Simulation summary

With RPBE, we obtain for A1 (fcc) Cu as an ideal crystal (pulled normal to (551) at 0 K with the lateral lattice held and no shear, in its smallest cell, which allows no slip, tension positive) a σ_n at ε = 18% of 15.5 GPa, a σ_n at ε = 21% of 16.1 GPa, a σ_n at ε = 24% of 16.5 GPa, a σ_n at ε = 27% of 16.6 GPa, a σ_n at ε = 30% of 16.6 GPa and a σ_n at ε = 30.75% of 16.6 GPa.
With HSE06 ΔSCF on r2SCAN+rVV10 geometries, we obtain for a surface Zr atom (bonded to 6 O, and to Cl of the adsorbate; 1.7 Å below the adsorbate-free surface's top heavy atom) beside reacted HfCp2Cl2 (split into C10H10ClHf (on O) and Cl (on Zr)) on hydroxylated m-ZrO₂(-111) at a bridging OH coverage of 4.5 nm⁻² (coverage 0.75 per nm²) (remark: its lab check passed, but had no case like this; other products may be lower; less sure for a transition metal in a compound) a ΔBE(Zr 3d5/2) vs. the substrate peak of 0.11 eV.
Calculations on Pca2₁ HfO₂ with 6.25% Sn on the cation sites ((001) film at -2% biaxial strain, one quasi-random Hf30Sn2O64 cell, uniform polarization reversal with the polar and spacer layers swapping roles) with r2SCAN+rVV10 (remark: not checked against measurements) yield a barrier height for polarization switching of 90.3 meV per formula unit, a total energy change on polarization reversal with the dopant configuration frozen of 0.0 meV per formula unit and a P_s along c (ΔP/2) of 59.3 μC cm⁻².
Calculations on a N dopant on an O site next to a W dopant on an In site (NO–WIn) in InGaZnO₄ [P2/m, No. 10] (Ga and Zn ordered in rows, charge +1, spin 1/2, on the In site with 6 O at a mean 2.19 Å and the O site with 1 Ga and 3 In at a mean 2.15 Å, about Cs symmetry, nucleus: N with 1 W at 1.80 Å, 1 Ga at 2.04 Å and 2 In at 2.37 Å, part of the defect, 1.8 Å from the atom with the most spin) with PBEsol on HSE06 geometries (remark: sensitive to the k-mesh) yield a ¹⁴N isotropic hyperfine coupling constant of 0.12 MHz, an axial part b of the ¹⁴N hyperfine interaction (A∥ = a_iso + 2b) of 1.02 MHz, a ¹⁴N nuclear quadrupole coupling constant of -2.04 MHz and a site spin magnetisation (Voronoi-cell integration) of -0.018 electrons.
Calculations on an extra Li atom in amorphous Ta39Al14N47 (relaxed from the largest voids, mean over sites) with PBEsol on r2SCAN geometries (remark: the same calculation in r2SCAN missed its lab check; a learned potential made the glass; other atoms move most in some hops; single hops understate the barrier to diffusion) yield an energy barrier of the most facile single hop of 1.39 eV and a transition-state solution energy for the easiest hop, relative to bulk lithium of 0.96 eV.
With r2SCAN molecular dynamics, we obtain for a lattice N atom given an initial recoil energy in BN [F-43m, No. 216] (bonded to 4 B, 184-atom cell at 0 K, kicked along [0.17 -1 0.01], 48° from pointing at a bonded neighbour, on a line that passes 0.6 Å from the N atom 3.6 Å ahead, one trajectory after a recoil of 29.7 eV) a final number of boron vacancies (V_B) of 0.00, a final number of nitrogen vacancies (V_N) of 1, a number of surviving interstitials, off-site atoms and antisites of 2, a like-atom replacement count of 0.00 and a final PKA displacement of 3.0 Å.
Calculations on CH₃ on the mixed aluminum/ruthenium-terminated RuAl (110) surface with RPBE//rev-vdW-DF2 (remark: the same calculation in rev-vdW-DF2 missed its lab check) yield an adsorption energy ΔE_ads (exothermic negative) of -1.58 eV and a formation energy relative to CH₄(g) and H₂(g) of 0.79 eV.
Calculations on the band of the C-C stretch of CH bonded to two C and Ru (mixed with the bend of CH bonded to two C and Ru; C-C stretch of CH2 bonded to two C; the higher in wavenumber of 2 such; one mode per cell) at the reacting site after the step O-H* + Ru(EtCp)2 → O-Ru(EtCp)* + EtCpH on hydroxyl-terminated α-Al₂O₃(0001) (15.3 μ-OH/nm²) (1.4 nm² cell) with r2SCAN+rVV10 (remark: such values missed their lab check in r2SCAN+rVV10; the product may have lower forms) yield a vibrational frequency in the harmonic approximation of 1472 cm⁻¹ and a harmonic frequency with H replaced by D of 1439 cm⁻¹.
With binary-encounter-Bethe (BEB) theory on G0W0 levels//ωB97X-D3(BJ), we obtain for gaseous SiF2Cl (name: chlorodifluorosilyl radical) (remark: not checked against measurements) a total electron impact ionisation cross-section at 12 eV of 0.112 Å², a total electron impact ionisation cross-section at 15 eV of 0.588 Å², a total electron impact ionisation cross-section at 20 eV of 2.03 Å², a total electron impact ionisation cross-section at 30 eV of 4.60 Å², a total electron impact ionisation cross-section at 50 eV of 6.99 Å² and a total electron impact ionisation cross-section at 70 eV of 7.74 Å².
Calculations on an O atom (bonded to 1 P at 1.66 Å and 1 Si at 1.68 Å with an angle of 148°; bonded to the added P; at the interface) at a Si dangling bond (backed by two Si and one O) with P in place of the Si (charge 0; 0.4 Å into the Si from the interface) in a stack of HfO2 on Si(001) with PBEsol ΔSCF on HSE06 geometries (remark: atoms' shifts narrowly missed their lab check; one small model of the interface) yield a ΔE_B(O 1s) referenced to the average line position inside the a-HfO₂ layer without the defect of 1.02 eV, an initial-state component of the O 1s binding-energy shift, referenced to the average peak position inside the pristine a-HfO₂ of 1.16 eV and a final-state term in ΔE_B(O 1s), taking the interior mean of the defect-free amorphous HfO₂ as zero of -0.14 eV.
With ωB97M-V//ωB97X-D3(BJ), we obtain for gaseous FeCpEt(CO)2 (name: dicarbonyl(cyclopentadienyl)(ethyl)iron) a Fe 3d AO contribution to the excess-electron MO (optimized anion) of 55 %, a C 2p AO contribution to the excess-electron MO (optimized anion) of 25 %, a C 2s AO contribution to the excess-electron MO (optimized anion) of 11 %, an O 2p AO contribution to the excess-electron MO (optimized anion) of 5 % and an RMS radius of the excess-electron orbital in the relaxed anion of 1.7 Å.
With LC-ωPBE-D3(BJ)/SMD//B3LYP-D4, we obtain for Si-O bond breaking by H₃PO₄(aq) in SiO₂ modeled as a Si(OSiH₃)F₂-OSiH₃ cluster (6 further explicit waters, etchant at 1 mol/L, associative path) (remark: this method missed its lab check; the change with temperature is unreliable) a log10 of the pseudo-first-order Eyring rate constant per bond in s⁻¹ at 80 °C and 1 mol/L etchant of 1.0 and a log10 of the pseudo-first-order Eyring rate constant per bond in s⁻¹ at 160 °C and 1 mol/L etchant of 1.0.
With PBEsol, we obtain for the band of the O-H stretch of hydrogen-bonded OH bonded to Si (one mode per cell) at the reacting site after the step O-H* + (O)2MoCl3* → (O)3MoCl2* + HCl (earlier: MoCl5 binds at O-H and loses Cl as HCl, then the grafted group loses Cl as HCl to another O-H) on amorphous SiO2 with 4.1 OH per nm² (1.5 nm² cell) (remark: not checked against measurements; one small patch, and a learned potential made the glass; the product may have lower forms) an IR intensity per cell with the field normal to the surface of 12 km/mol.
With r2SCAN, we obtain for an O atom (bonded to 2 In and 1 Zn; 3.52 Å from the defect) at interstitial H (charge -1; as H on metal; nearest metals Ga at 1.6 Å, In at 2.0 Å, In at 3.1 Å, In at 3.3 Å and In at 3.4 Å) in amorphous InGaZnO_x (In/Ga/Zn molar ratio 4/1/1) (remark: not checked against measurements; a learned potential made the glass; usually not the lowest form at this charge; includes a lasting rearrangement of the glass; without the cell's charged background, about 0.2 eV higher per unit of positive charge; with the core hole its sign may differ) an initial-state contribution to the O 1s binding energy shift from the average over O atoms in the defect-free film of -0.71 eV and a change in the atom's initial-state O 1s binding energy on introducing the defect of 0.06 eV.
Calculations on an O atom (bonded to 1 Ga and 2 Zn; 3.30 Å from the defect) at interstitial H (charge -1; as H on metal; nearest metals Ga at 1.7 Å, Zn at 2.2 Å, In at 2.2 Å, Zn at 2.8 Å and In at 3.1 Å) in amorphous In-Ga-Zn oxide (In:Ga:Zn = 1:1:2) with HSE06 on r2SCAN geometries (remark: such values missed their lab check; a learned potential made the glass; usually not the lowest form at this charge) yield a C_Q (e²qQ/h) of ¹⁷O of 4.55 MHz.
Calculations on the band of the skeletal bend at C bonded to Ni, O and Rh (mixed with the antisymmetric Ni-C stretch of C bonded to Ni, O and Rh; the lower in wavenumber of 2 such; one mode per cell) at the reacting site after the step Ni(CO)4 → Ni(CO)3* + CO* on pristine Rh(111) slab (1.0 nm² cell) with PBEsol (remark: not checked against measurements; the product may have lower forms) yield an IR intensity per cell with the field normal to the surface of 0.0 km/mol.